Calculated properties

formula  space group  functional  result
monoclinic Sn3GeSe4  Pm, no. 6  r2SCAN+rVV10  average QTAIM atomic volume of Sn 23.9 Å³; average QTAIM atomic volume of Ge 20.7 Å³; average QTAIM atomic volume of Se 29.4 Å³
Sr2Cu3O4Cl2  I4/mmm  r2SCAN+U  average QTAIM atomic volume of Sr 17.8 Å³; average QTAIM atomic volume of Cu 11.8 Å³; average QTAIM atomic volume of O 13.2 Å³; average QTAIM atomic volume of Cl 32.6 Å³
tetragonal ScHfRh  P4/nmm, no. 129  r²SCAN  average QTAIM atomic volume of Sc 14.1 Å³; average QTAIM atomic volume of Hf 16.5 Å³; average QTAIM atomic volume of Rh 25.0 Å³
MgCoBO4  Pnma  r2SCAN+U  average QTAIM atomic volume of Mg 4.6 Å³; average QTAIM atomic volume of Co 7.4 Å³; average QTAIM atomic volume of B 1.2 Å³; average QTAIM atomic volume of O 11.8 Å³
BaIrInSn  R3m  r²SCAN  average QTAIM atomic volume of Ba 30.2 Å³; average QTAIM atomic volume of Ir 29.3 Å³; average QTAIM atomic volume of In 27.7 Å³; average QTAIM atomic volume of Sn 26.4 Å³
SrPa2Cl11  I4/mcm  r2SCAN+rVV10  average QTAIM atomic volume of Sr 19.6 Å³; average QTAIM atomic volume of Pa 18.8 Å³; average QTAIM atomic volume of Cl 32.2 Å³
hexagonal Ta6Ga5  P63/mmc, no. 194  r²SCAN  average QTAIM atomic volume of Ta 16.5 Å³; average QTAIM atomic volume of Ga 17.4 Å³
orthorhombic K8Bi2Se  Immm, no. 71  r2SCAN+rVV10  average QTAIM atomic volume of K 26.2 Å³; average QTAIM atomic volume of Bi 78.2 Å³; average QTAIM atomic volume of Se 61.0 Å³
C2H5CuO4P  P21/c  r2SCAN+rVV10  average QTAIM atomic volume of Cu 10.1 Å³; average QTAIM atomic volume of H 5.0 Å³; average QTAIM atomic volume of C 15.0 Å³; average QTAIM atomic volume of P 3.4 Å³; average QTAIM atomic volume of O 15.1 Å³
rhombohedral Ba2AgAu6Si  R-3m, no. 166  r²SCAN  average QTAIM atomic volume of Ba 28.4 Å³; average QTAIM atomic volume of Ag 20.4 Å³; average QTAIM atomic volume of Au 26.4 Å³; average QTAIM atomic volume of Si 10.2 Å³
AsP2O7  P1  r²SCAN  average QTAIM atomic volume of As 9.2 Å³; average QTAIM atomic volume of P 2.8 Å³; average QTAIM atomic volume of O 15.2 Å³
monoclinic Ca2HfNbAs4  P2/m, no. 10  r²SCAN  average QTAIM atomic volume of Ca 13.5 Å³; average QTAIM atomic volume of Hf 14.2 Å³; average QTAIM atomic volume of Nb 15.3 Å³; average QTAIM atomic volume of As 29.8 Å³
Sr9Sn3O2  P-3m1  r²SCAN  average QTAIM atomic volume of Sr 22.0 Å³; average QTAIM atomic volume of Sn 61.2 Å³; average QTAIM atomic volume of O 17.0 Å³
hexagonal YIr2  P63/mmc, no. 194  r²SCAN  average QTAIM atomic volume of Y 13.9 Å³; average QTAIM atomic volume of Ir 19.8 Å³
CaZrTi2O7  P-1  r²SCAN  average QTAIM atomic volume of Ca 11.3 Å³; average QTAIM atomic volume of Zr 10.1 Å³; average QTAIM atomic volume of Ti 7.0 Å³; average QTAIM atomic volume of O 13.1 Å³
MoMnPt6  P4/mmm  r²SCAN  average QTAIM atomic volume of Mo 12.1 Å³; average QTAIM atomic volume of Mn 9.9 Å³; average QTAIM atomic volume of Pt 16.5 Å³
monoclinic Ag3ZnF8  Cm, no. 8  r²SCAN  average QTAIM atomic volume of Ag 16.1 Å³; average QTAIM atomic volume of Zn 9.1 Å³; average QTAIM atomic volume of F 15.1 Å³
KCOF3  P21/c  r²SCAN  average QTAIM atomic volume of K 19.3 Å³; average QTAIM atomic volume of C 2.1 Å³; average QTAIM atomic volume of O 16.7 Å³; average QTAIM atomic volume of F 14.7 Å³
orthorhombic LiTl2HgCl5  Cmc21, no. 36  r2SCAN+rVV10  average QTAIM atomic volume of Li 3.7 Å³; average QTAIM atomic volume of Tl 29.7 Å³; average QTAIM atomic volume of Hg 20.0 Å³; average QTAIM atomic volume of Cl 30.5 Å³
monoclinic La4Pd2Ga5  P2/m, no. 10  r²SCAN  average QTAIM atomic volume of La 23.3 Å³; average QTAIM atomic volume of Pd 23.6 Å³; average QTAIM atomic volume of Ga 25.0 Å³
orthorhombic Pd14AgTe  Amm2, no. 38  r²SCAN  average QTAIM atomic volume of Pd 15.4 Å³; average QTAIM atomic volume of Ag 14.6 Å³; average QTAIM atomic volume of Te 17.9 Å³
cubic PdV4Se8  F-43m, no. 216  r²SCAN  average QTAIM atomic volume of Pd 21.1 Å³; average QTAIM atomic volume of V 10.2 Å³; average QTAIM atomic volume of Se 26.1 Å³
monoclinic Ba3Ga2Te6  C2/c, no. 15  r2SCAN+rVV10  average QTAIM atomic volume of Ba 29.9 Å³; average QTAIM atomic volume of Ga 16.9 Å³; average QTAIM atomic volume of Te 46.4 Å³
monoclinic Sr4SbI5  C2/m, no. 12  r2SCAN+rVV10  average QTAIM atomic volume of Sr 21.0 Å³; average QTAIM atomic volume of Sb 56.2 Å³; average QTAIM atomic volume of I 57.1 Å³
tetragonal SrZn11  I41/amd, no. 141  r²SCAN  average QTAIM atomic volume of Sr 18.3 Å³; average QTAIM atomic volume of Zn 15.7 Å³
LuBr3  R-3  r2SCAN+rVV10  average QTAIM atomic volume of Lu 13.9 Å³; average QTAIM atomic volume of Br 38.3 Å³
tetragonal Zr5Ga2Al  I4/mcm, no. 140  r²SCAN  average QTAIM atomic volume of Zr 18.6 Å³; average QTAIM atomic volume of Ga 23.1 Å³; average QTAIM atomic volume of Al 26.5 Å³
orthorhombic RbIO2Cl2  Cmcm, no. 63  r2SCAN+rVV10  average QTAIM atomic volume of Rb 27.2 Å³; average QTAIM atomic volume of I 18.9 Å³; average QTAIM atomic volume of Cl 35.2 Å³; average QTAIM atomic volume of O 18.8 Å³
rhombohedral La8GeAs3Te4  R-3m, no. 166  r2SCAN+rVV10  average QTAIM atomic volume of La 23.9 Å³; average QTAIM atomic volume of Ge 37.0 Å³; average QTAIM atomic volume of As 36.1 Å³; average QTAIM atomic volume of Te 42.6 Å³
MgV2(PO4)2  C2/c  r2SCAN+U  average QTAIM atomic volume of Mg 5.2 Å³; average QTAIM atomic volume of V 10.9 Å³; average QTAIM atomic volume of P 2.7 Å³; average QTAIM atomic volume of O 14.3 Å³
monoclinic Ti4N3  C2/m, no. 12  r²SCAN  average QTAIM atomic volume of Ti 10.3 Å³; average QTAIM atomic volume of N 11.3 Å³
MnNi3Al2  P-3m1  r²SCAN  average QTAIM atomic volume of Mn 10.7 Å³; average QTAIM atomic volume of Ni 16.1 Å³; average QTAIM atomic volume of Al 6.1 Å³